Simulation summary

| Crystal | Space group | System | Theory | Remark | As 3d core-level shift (CLS) referenced to the ideal bulk crystal [eV] |
|---|---|---|---|---|---|
| zincblende AlAs | F-43m | O_As–O_As complex, charge +2, atom: As with 4 Al at 2.45 to 2.58 Å, 3.8 Å from the defect | PBEsol ΔSCF on r2SCAN geometries | such values missed their lab check; one k-point can split like atoms by about 0.3 eV | 0.61 |